Formula & Symmetry & Case & Method & Work function [eV] \\
\hline
Ag₃CoZn₄(1 1 0) & P4/mmm & d_slab = 10.1 Å & HSE06 & 4.39 \\